Within mBJ, Ge3Si3N8 (space group P-6) ((0001) biaxial strain, ε = -2.25%) is found to have a hole mass (harmonic mean over directions) of 1.520 m_e.

PdCaF4 (space group I4/mcm) was studied in PBE (remark: doubtful), where its hole mass (harmonic mean over directions) equals 5.214 m_e.

Mo2W2Se7Te (space group P3m1) ((0001) biaxial strain, ε = -1.5%) was studied in GFN1-xTB (tight binding) (remark: doubtful), where its hole mass (harmonic mean over directions) equals 0.700 m_e.

Pb2SSe (space group R3m) was studied in r2SCAN, where its hole mass (harmonic mean over directions) equals 0.618 m_e.

BiHfBaNaO6 (space group P42/mmc) was studied in PBE (remark: doubtful), where its hole mass (harmonic mean over directions) equals 2.019 m_e.

Within PBEsol, Sn4CdBa3O12 (space group Pmm2) is found to have a hole mass (harmonic mean over directions) of 1.661 m_e.

Within PBEsol, InScY2N4 (space group R3m) (under 4 GPa pressure) is found to have a hole mass (harmonic mean over directions) of 0.419 m_e.

ZnSiO3 (space group Cm) (uniaxial strain ε = +2% along [001]) was studied in PBEsol (remark: doubtful), where its hole mass (harmonic mean over directions) equals 1.449 m_e.

Na4AuCuP2 (space group C2/m) was studied in PBE, where its hole mass (harmonic mean over directions) equals 0.474 m_e.

AlGa2PAs2 (space group P3m1) ((11-20) biaxial strain, ε = -0.75%) was studied in AM05, where its hole mass (harmonic mean over directions) equals 0.159 m_e.

A two-dimensional structure of Mo2S3Te (biaxially strained in plane by +1.5%) was studied in GLLB-SC, where its hole mass (harmonic mean over directions) equals 2.620 m_e.

Au3TlO2 (space group P-3m1) was studied in PBEsol (remark: doubtful: the gap is so narrow that the bands may be inverted), where its hole mass (harmonic mean over directions) equals 0.582 m_e.

Within PBE, InMg6LiO8 (space group P4/mmm) (remark: doubtful) is found to have a hole mass (harmonic mean over directions) of 1.458 m_e.

Within r2SCAN, Zn2Mg2S3Se (space group P3m1) ((10-10) biaxial strain, ε = +2.4%) is found to have a hole mass (harmonic mean over directions) of 0.612 m_e.

double perovskite WMgSr2O6 (space group I4/m) (under 20 GPa pressure) was studied in PBEsol (remark: doubtful), where its hole mass (harmonic mean over directions) equals 2.109 m_e.

Within PBE, a two-dimensional structure of PdPtSe2S2 (biaxially strained in plane by +0.8%) (remark: doubtful) is found to have a hole mass (harmonic mean over directions) of 1.769 m_e.

GeSiO4 (space group P-6m2) (at 8 GPa) was studied in r2SCAN (remark: doubtful), where its hole mass (harmonic mean over directions) equals 1.817 m_e.

Zr2CaSrO6 (space group P4/mmm) was studied in PBE (remark: doubtful), where its hole mass (harmonic mean over directions) equals 1.248 m_e.

H4MnO2Br2 (space group C2/m) (uniaxial strain ε = +3% along [010]) was studied in r2SCAN (remark: not the ground state; doubtful), where its hole mass (harmonic mean over directions) equals 1.684 m_e.

Li2TaNbO6 (space group Fm-3m) (at 5 GPa) was studied in PBEsol (remark: doubtful), where its hole mass (harmonic mean over directions) equals 1.596 m_e.

Within r2SCAN, Pb2ZrTiO6 (space group P4/mmm) (started as P4/mmm) is found to have a hole mass (harmonic mean over directions) of 0.472 m_e.

Within PBE, HfSiC2 (space group P63mc) is found to have a hole mass (harmonic mean over directions) of 0.420 m_e.

Within PBEsol, InAl3N4 (space group I4/mmm) (remark: doubtful) is found to have a hole mass (harmonic mean over directions) of 0.453 m_e.

Sn4Pb2SSe5 (space group Cm) was studied in PW91 (remark: doubtful: the gap is so narrow that the bands may be inverted), where its hole mass (harmonic mean over directions) equals 0.212 m_e.

TiZrO4 (space group I-4m2) was studied in PBE, where its hole mass (harmonic mean over directions) equals 2.857 m_e.

TiFe2BaO6 (space group R3) (+2% [0001] uniaxial strain, lateral dimensions fixed) was studied in PBEsol, where its hole mass (harmonic mean over directions) equals 1.619 m_e, its largest spin moment on one atom equals 3.639 μB, its energy relative to the unstrained cell equals 2.770 meV/atom and its uniaxial stress, positive in tension equals 4.195 GPa.

GaAl2LaO6 (space group R3) was studied in PBEsol, where its hole mass (harmonic mean over directions) equals 2.066 m_e, its shear modulus (Hill average) equals 90.35 GPa, its Young's modulus (Hill average) equals 233.7 GPa, its elastic constant C11 equals 342.3 GPa and its elastic constant C12 equals 139.6 GPa.

GaIn2ScN4 (space group Cm) ((001) biaxial strain, ε = -1.5%) was studied in PBEsol (remark: doubtful), where its hole mass (harmonic mean over directions) equals 1.118 m_e.

Within PBEsol, TaAlO4 (space group C2/m) ((001) biaxial strain, ε = -2%) is found to have a hole mass (harmonic mean over directions) of 2.463 m_e, an energy relative to the unstrained cell of 12.86 meV/atom and a mean in-plane stress, positive in tension of -8.639 GPa.

NbLiCl6 (space group R-3) was studied in PBEsol, where its hole mass (harmonic mean over directions) equals 1.307 m_e.

GeSnS2Se2 (space group P3m1) was studied in r2SCAN, where its hole mass (harmonic mean over directions) equals 0.484 m_e.

Cd3ZnS3Se (space group Pm) (+1.5% uniaxial strain along [010]) was studied in r2SCAN, where its hole mass (harmonic mean over directions) equals 0.441 m_e, its energy relative to the unstrained cell equals 0.801 meV/atom and its uniaxial stress, positive in tension equals 0.782 GPa.